Task: estimate the r2SCAN result for a (11-20) slab of AlBiO₃ (R-3) (d_slab = 10.1 Å).
Answer: IP 6.0 eV

Q: What does PBE0@PBE give for a (010) slab of ordered GeS₀.₅Te₀.₅ (Cm) (d_slab = 4.0 Å)?
A: The computed E_gap is 2.1 eV.

Task: estimate the PBE result for Cd_In (next to 12 In) in AuAg₄In₃ (P-6m2) (substituted fraction x = 1/12) (remark: doubtful: it includes the strain energy of another functional's geometry).
Answer: substitution energy -0.1 eV

Q: What does LDA give for a sheet of WSSe (P-3m1) (number of layers: 3) (remark: doubtful)?
A: The E_vac − E_CBM is 4.6 eV.

Q: What does PET-OMAD-S (machine-learned potential) give for Sb_Al⁰ (site 6 of 6) in Al₂SbBi (Pm) (24-atom supercell, referenced to the pure elements)?
A: The E_form is 0.8 eV.

Task: estimate the PBEsol result for a (100) slab of PtNiSi₂ (Pmn2₁) (d_slab = 7.0 Å).
Answer: average nearest-neighbor distance ⟨dNN⟩ 2.303 Å, film thickness (nucleus to nucleus) 5.252 Å and shortest interatomic distance 2.229 Å

Q: What does PBEsol give for Ba₂Sr₂BiSb (Imm2)?
A: The electronic DOS in a window of about ±0.4 eV centered on the Fermi energy is 0.506 states/eV per atom and the ΔE_mix vs. I4mm Ba₄BiSb and I4mm Sr₄BiSb is 15.99 meV per atom.

Q: What does vdW-DF-C09 give for a (11-20) slab of ordered Sc₀.₅Al₀.₅N (P3m1) (d_slab = 5.0 Å)?
A: The E_vac − E_CBM is 2.5 eV.

Task: estimate the RPBE result for the (010) surface of Ti3SeS2 (Cm) (4.9 Å film).
Answer: WF 3.5 eV

Q: What does PBE+D3(BJ) give for a sheet of TaPbPCl (P3m1) (1 layer) (remark: doubtful)?
A: The electronic DOS in a window of about ±0.2 eV centered on the Fermi energy is 0.350 states/eV per atom.

Q: What does HSE06@PBE give for MgSn3O4 (I4mm)?
A: The computed lowest direct band-gap energy E_dir is 2.551 eV.

Task: estimate the PBEsol result for the (11-20) surface of InGa2As2Sb (P3m1) (6.4 Å film).
Answer: E_vac − E_CBM 4.5 eV

Q: What does WC give for BeZnTa6Ga2 (Amm2)?
A: The computed E_gap is 0.0 eV.

Task: estimate the PBEsol result for the (100) surface of D022 VPt3 (I4/mmm) (7.7 Å film).
Answer: WF 5.2 eV

Task: estimate the optB86b-vdW result for a (10-10) slab of delta′-niobium nitride (P6₃/mmc) (d_slab = 12.9 Å).
Answer: WF 3.9 eV
When NbN (phase not stated) is measured, the work function is 3.92 eV.

Task: estimate the RPBE result for a (11-20) slab of Ga₂NAs (P3m1) (d_slab = 7.3 Å).
Answer: computed lowest direct band-gap energy E_dir 0.635 eV

Q: What does PBEsol+D3(BJ) give for AlInGa₂O₆ (R3) (remark: doubtful: it includes the strain energy of another functional's geometry)?
A: The ΔE_mix vs. R32 InGaO₃ and R32 AlGaO₃ is 0.150 meV per atom.

Q: What does r2SCAN give for W₂MoSi₆ (C2/m)?
A: The electronic DOS in a window of about ±0.4 eV centered on the Fermi energy is 0.097 states/eV per atom.

Q: What does SevenNet-0 (machine-learned potential) give for Sn₂PbHgSeTe₃ (Amm2)?
A: The maximum zone-centre vibrational frequency of the computational cell is 123.7 cm^-1 and the ΔE_mix vs. Amm2 Pb₃HgSeTe₃ and Amm2 Sn₃HgSeTe₃ is 5.493 meV per atom.

Task: estimate the PBEsol result for a neutral potassium antisite on the rubidium site in RbKTiCl$_{6}$ (F$\bar{4}$3m, No. 216) (36-atom cell, chemical potentials of the pure elements).
Answer: E_form 0.1 eV

Task: estimate the r²SCAN+SOC result for LaPd2Pt3 (Cmmm) (remark: doubtful: it includes the strain energy of another functional's geometry).
Answer: E_f -0.7 eV per atom

Task: estimate the LAK result for Ge₂SiN₄ (Pm).
Answer: computed largest energy gap near the Fermi level 3.575 eV and computed E_gap (HOMO-LUMO) 3.575 eV

Q: What does PBE give for Hf₅SnC₆ (P-62m)?
A: The theoretical density is 9.995 g cm⁻³, the average nearest-neighbor distance ⟨dNN⟩ is 2.219 Å, the cell length a is 6.685 Å, the length of lattice vector c is 4.650 Å, the Sn–neighbour distance averaged over the 4 closest atoms is 2.286 Å and the Hf–neighbour distance averaged over the 4 closest atoms is 2.246 Å.

Q: What does PBEsol give for N_O in ordered Mg₀.₅Zn₀.₅O (R-3m) (-1.5% equibiaxial strain in (0001) ∥ cubic {111}, replacing 1 in every 26)?
A: The cell length a is 2.962 Å, the length of lattice vector c is 14.78 Å, the mean dopant–neighbour distance over the 6 closest atoms is 2.098 Å and the change in cell volume per atom is 0.239 %.

Task: estimate the PET-OMAD-S (machine-learned potential) result for ordered In₀.₆Ga₀.₄As (Cm).
Answer: lowest q = 0 optical phonon frequency ν_opt (minus sign if imaginary) 46.41 cm^-1

Q: What does vdW-DF-cx give for a (11-20) slab of Ga₃As₂Sb (P3m1) (d_slab = 6.2 Å)?
A: The E_vac − E_CBM is 4.8 eV.

Task: estimate the PBE0@PBE result for pyrite-type magnesium ditelluride.
Answer: computed E_gap 2.5 eV

Q: What does HSE06 give for a (11-20) slab of ordered Cd₀.₈Zn₀.₂Te (R3m) (d_slab = 9.1 Å)?
A: The IP is 5.8 eV.

Task: estimate the r2SCAN result for a (100) slab of Cu₃Al₄ (C2/m) (d_slab = 4.4 Å).
Answer: WF 4.4 eV

Q: What does PW91 give for CoNi₂Si₆ (Immm)?
A: The computed E_gap is 0.0 eV.

Q: What does PBEsol give for BaPb (Cmcm)?
A: The electronic DOS in a window of about ±0.2 eV centered on the Fermi energy is 0.432 states/eV per atom.

Q: What does PBEsol give for a (11-20) slab of MoGeC₂ (P3m1) (d_slab = 6.4 Å)?
A: The electronic DOS in a window of about ±0.2 eV centered on the Fermi energy is 0.313 states/eV per atom.